interstitial H near the interface of SiO2 on Si(001) under 1.5% biaxial tension, 8.2 Å into the Si from interface 1, bonded to 2 Si at charge +1, bonded to 1 Si at charge -1 by TASK (remark: one site in one model; the same calculation in HSE06 missed its lab check) => transition level above valence band of Si (+1/-1) 0.53 eV
O vacancy near the interface of HfO2 on SiO2 on Si(001), 2.1 Å into the amorphous SiO2 from interface 2, the first interface of SiO2 with HfO2, at a site bonded to 2 Si by HISS (remark: one site in one model; one charge is only metastable; includes a wider rearrangement of the stack; not converged with the cell's size; the same calculation in HSE06 missed its lab check) => transition level above valence band of Si (+1/0) -0.39 eV